Simulation summary

EtCpH adsorbed on Si-terminated NiSi2(111) (EtCpH: 1-ethylcyclopentadiene) was studied in optB88-vdW//rev-vdW-DF2 (remark: the same calculation in rev-vdW-DF2 missed its lab check on binding energies), where its Gibbs adsorption energy within the harmonic approximation at 200 °C and 10 Pa equals -0.04 eV, its Gibbs adsorption energy within the harmonic approximation at 300 °C and 10 Pa equals 0.25 eV and its Gibbs adsorption energy within the harmonic approximation at 400 °C and 10 Pa equals 0.55 eV.
interstitial Ge in amorphous SiO2 (0 charge state, average over supercells) was studied in r2SCAN meta-GGA (remark: a learned potential made the glass), where its Bader charge of Ge in the initial state of the migration equals 0.88 e, its net spin moment at the start of migration equals 0 μB, its distance between Ge and the closest neighboring atom in the initial configuration for migration equals 1.81 Å and its strain energy of the amorphous host at the initial state of the hop equals 5.23 eV.
Within r2SCAN meta-GGA, F solute at the (10-11)[1-210] symmetrical tilt grain boundary in hcp Ru (replacing the most tightly squeezed ruthenium atom, one solute atom for every 0.66 nm²) (remark: this method missed its lab check) is found to have a ΔE_seg (bulk Ru substitutional reference, negative = exothermic segregation) of -0.66 eV.
Within DD-r2SCAN, Sb replacing N in β-silicon nitride in P6_3/m, No. 176 (lowest formation energy configuration for each q) (remark: not checked against measurements) is found to have a minimum principal component of the elastic dipole tensor for q = 0 (positive = expansive) of 8.3 eV, an intermediate eigenvalue of the elastic dipole tensor in charge state 0 (positive for lattice expansion) of 27.7 eV and a largest eigenvalue of the defect force-dipole tensor at charge 0 (positive when the defect expands the lattice) of 42.7 eV.
Within rev-vdW-DF2, NH3 adsorbed on bare Cu(100) (coverage 0.99 per nm², intact) (remark: the same calculation in r2SCAN+rVV10 missed its lab check) is found to have an adsorption energy E_ads (negative = exothermic) of -0.76 eV.
Within HSE06 ΔSCF on r2SCAN geometries, an O atom (of a hydroxyl; neighbours Ga at 2.09 Å (which has 5 O), Ga at 2.10 Å (5 O), Zn at 2.15 Å (4 O); H at 0.968 Å; 0.97 Å from the defect) at interstitial H (charge +1; as a hydroxyl; nearest metals Ga at 2.4 Å, Ga at 2.5 Å, Ga at 2.5 Å, Ga at 2.6 Å and Zn at 2.8 Å) in low-density a-InGaZnO4 model with ρ = 5.24 g·cm⁻³ (remark: a learned potential made the glass; without the cell's charged background, about 0.2 eV higher per unit of positive charge) is found to have an oxygen 1s core-level binding energy minus its mean value in the film without defects of 1.73 eV.
Within r2SCAN+rVV10//rev-vdW-DF2, the reaction C6H6* → CHCHCHCHCHCH* on Al-terminated γ-TiAl(110) (remark: the same calculation in rev-vdW-DF2 missed its lab check; the slab's lower magnetic state isn't used) is found to have an activation energy from the adsorbed reactant of 1.33 eV and a transition-state energy relative to the gas-phase reactant of 0.83 eV.
gaseous (CH3)2CHNHNNC(CH3)2 was studied in ωB97M-V//ωB97X-D3(BJ) (remark: not checked against measurements), where its first adiabatic ionization energy equals 6.03 eV.
wurtzite-type GaN with zinc substituted on 16.7% and germanium on 16.7% of the cation sites (zero stress, single Ga32Zn8Ge8N48 SQS, monodomain state) was studied in HSE06 hybrid DFT (remark: not checked against measurements), where its e33 piezoelectric coefficient equals 0.68 C/m2, its e31 piezoelectric coefficient equals -0.39 C/m2, its e15 piezoelectric coefficient equals -0.27 C/m2 and its e31,eff of a substrate-clamped thin film equals -0.56 C/m2.
Within LAK on r2SCAN geometries, an O atom (bonded to 1 In, 1 Ga and 1 Zn; 2.71 Å from the defect) at an O vacancy holding one H (charge +1; as H on metal; the missing O was bonded to 2 Ga and 1 Zn; nearest metals Ga at 1.8 Å, Zn at 1.9 Å, Ga at 2.6 Å, Ga at 2.7 Å and Ga at 3.7 Å) in amorphous In-Ga-Zn oxide (In:Ga:Zn = 2:1:1) (remark: such values missed their lab check; a learned potential made the glass) is found to have a ¹⁷O quadrupolar coupling constant C_Q of 4.69 MHz.
An O atom (in CH3O3S; bonded to S, and to Zn of the surface; accepting an H bond from O; one of 3 alike) of the adsorbed product of the step OH* + MeSO3H → O3SMe* + H2O on hydroxylated (0001) slab of wurtzite ZnO (bridging OH: 5.6 nm⁻²) (θ = 0.92 nm⁻²) was studied in r2SCAN on r2SCAN+rVV10 geometries (remark: the slab has an unscreened polarization field; the product may have lower forms), where its initial-state Bader charge of O (no core hole) equals -1.36 e, its Bader atomic charge q(O) in the core-hole final state, hole charge counted equals -0.78 e and its Bader electron gain ΔN of the adsorbate in response to core ionization (overestimates the transferred charge) equals 0.17.
Ge3 Li1 Sr2 in Fmmm, No. 69 (r²SCAN geometry, a < b < c setting) was studied in r2SCAN+SOC + Boltzmann transport with a constant relaxation time (remark: the same calculation in r2SCAN missed its lab check on Hall coefficients for a constant mean free path; the mean Hall coefficient's sign depends on the scattering that is assumed; so anisotropic that a polycrystal's value can lie far from the mean), where its 295 K ordinary Hall coeff. (low field, B along a, − for electrons, + for holes) equals -3.87 ×10⁻¹⁰ m³/C, its normal Hall coefficient at 295 K (low field along b, negative for n-type conduction) equals -18.8 ×10⁻¹⁰ m³/C, its ordinary Hall coefficient R0 in the low-field limit (T = 295 K, H ∥ c, negative for electrons) equals 62.0 ×10⁻¹⁰ m³/C and its directionally averaged low-field Hall coefficient R0 at T = 295 K equals 13.1 ×10⁻¹⁰ m³/C.
An inhibitor layer of pyrrole (bound by pyrrole + OH* → C4H4N* + H2O) on amorphous Al2O3 surface bearing 7.2 OH groups per nm² (in-plane cell area 1.11 nm²) was studied in rev-vdW-DF2//r2SCAN+rVV10 (remark: r2SCAN+rVV10 missed its lab check on layers' densities and losses; one patch of a glass that a learned potential made; sensitive to the site; the slab has a lower form; this layer may not form), where its ΔE_rxn per added molecule, 0 → 0.9 nm⁻² equals 0.14 eV, its ΔE_rxn per added molecule, 0.9 → 1.8 nm⁻² equals 0.20 eV, its ΔE_rxn per added molecule, 1.8 → 2.7 nm⁻² equals 0.30 eV and its ΔE_rxn per added molecule, 2.7 → 3.6 nm⁻² equals 0.81 eV.
the V–Zr pair (neutral atoms, isolated) (different orbitals for different spins, lowest state found) was studied in scalar-relativistic LDA (remark: unlike r2SCAN's), where its net number of unpaired electrons at 1.6 Å equals 3.
Within CCSD(T)//PBE0-D3(BJ), the gas-phase reaction TeCl(hmds) → TeCl + hmds (hmds: bis(trimethylsilyl)amido) (remark: not checked against measurements; spin-orbit coupling is treated only roughly) is found to have a ΔH_diss(298 K) of the bond of 264.3 kJ mol⁻¹.
Within RPBE//rev-vdW-DF2, the elementary step CH3OH* + F* ⟶ CH3O* + HF* on F-precovered Ir(111) at 11.6 F per nm² (slab cell with a surface area of 1.03 nm²) (remark: only an estimate, as no saddle converged) is found to have an E_act vs. separately adsorbed reactants of 0.58 eV and a ΔΔE_TS (covered − clean, each vs. gas phase) of -0.27 eV.
An H atom (neighbours In at 1.85 Å (which has 4 O), Zn at 1.87 Å (4 O); nearest O at 2.67 and 2.73 Å) at an O vacancy holding one H (charge -1; as H on metal; the missing O was bonded to 1 In, 1 Ga and 2 Zn; nearest metals Zn at 2.0 Å, In at 2.1 Å, Zn at 2.3 Å, Ga at 2.4 Å and Zn at 2.9 Å) in amorphous 5:1:6 indium-gallium-zinc oxide was studied in LAK on r2SCAN geometries (remark: such values missed their lab check, which had only other elements; a learned potential made the glass; it may ionize in a larger cell; metals trap two of the electrons, and in HSE06 such forms are almost never as stable as charge +1), where its ²H quadrupole coupling C_Q (eQV_zz/h) equals 0.038 MHz and its electric-field-gradient (EFG) asymmetry η equals 0.70.
Within HSE06-D3(BJ)//r2SCAN+rVV10 with a ωB97M-V cluster correction, the etch step (*O)SiF3 + CF4(g) → *OCF3 + SiF4(g) (CF4 breaking the last Si-O back bond; once the site has reacted with 1 HF) on amorphous SiO2 with a surface F coverage of 4.1 nm⁻² (at the silicon atom originally bound to fluorine at 1.56, 1.57 and 1.57 Å and to oxygen at 1.61 Å, with the 1.61 Å bond being cleaved, 1.45 nm² slab model) (remark: r2SCAN+rVV10 missed its lab check on barriers; one patch of a glass that a learned potential made; one site of one small amorphous model; the surface is metastable, as it has a lower form) is found to have an activation energy from the adsorbed state of 3.20 eV, an energy of the transition state with respect to the infinitely separated reactants of 3.07 eV, an Ea,rev (from adsorbed products) of 3.28 eV and an effective activation energy Ea,eff (largest rise from any state to any subsequent state, desorption included) of 3.20 eV.
the CsCl-type RhAl(110) / 7 atomic planes of Ti-terminated rock-salt TiN(111) / CsCl-type RhAl(110) junction (listed from the bottom up, matched at 6:10:6 surface cells, strained by up to 1.7%, each crystal's close-packed rows turned from the last one's by 19° then 19°) was studied in r2SCAN + Landauer transport (remark: this method missed its lab check on sharp joins of pure metals; an idealized interface), where its RA product equals 7.85 fΩ m², its mean probability of electron backscattering at the interface equals 76.1 % and its Landauer conductance per unit area equals 0.09695 ×10¹⁵ S/m².
Within r2SCAN-D4/SMD//B3LYP-D4 with 12 explicit outer waters, the aqueous complexation of [Sn(NH3)3(H2O)2]²⁺ by NH3 yielding [Sn(NH3)4]²⁺ + 2 H2O (remark: the same calculation in ωB97M-V/SMD missed its lab check; the method's mean absolute error on like measurements is 1.9 log units) is found to have a base-10 logarithm of the binding constant K at 25 °C of -0.4.
Within PBE0-D3(BJ), the gas-phase reaction Rh(MeCp)(CO)2 + NH3 → Rh(NH2)(CO)2 + MeCpH (remark: not checked against measurements) is found to have a ΔH_298K for the reaction of 179.9 kJ mol⁻¹ and a reaction entropy ΔSr (298 K, 1 bar) of 40 J/(mol K).
Within harmonic transition-state theory on rev-vdW-DF2, SiH(CH3)3(a) → SiH(CH3)2(a) + CH3(a) on the nickel (111) surface (remark: this method missed its lab check on barriers; it probably has a faster way to split) is found to have a 200 °C forward rate constant, log10(k/s⁻¹) of -0.8, a 300 °C forward rate constant, log10(k/s⁻¹) of 1.3, a 400 °C forward rate constant, log10(k/s⁻¹) of 2.8, a base-10 logarithm of the per-site reverse rate constant in s⁻¹ at 300 °C and unit coverages of -7.3 and a log10 of the fraction of gas-phase collisions with the surface that lead to reaction at 300 °C of -10.4.
Within HSE06 on r2SCAN+rVV10 geometries, La-doped wurtzite GaN with La on 8.33% of cation sites (zero pressure, one Ga44La4N48 SQS) (remark: this method missed its lab check) is found to have a calculated band gap (counting any defect levels) of 2.80 eV.
An In atom (bonded to 5 O; to 6 O without the defect; 3.13 Å from the defect) at interstitial H (charge +1; as a hydroxyl; nearest metals Zn at 2.5 Å, In at 2.7 Å, Zn at 2.7 Å, In at 2.8 Å and Zn at 2.8 Å) in amorphous 3:1:1 indium-gallium-zinc oxide was studied in LAK on r2SCAN geometries (remark: such values missed their lab check, which had only other elements; a learned potential made the glass), where its ¹¹⁵In quadrupole coupling C_Q (eQV_zz/h) equals 224 MHz.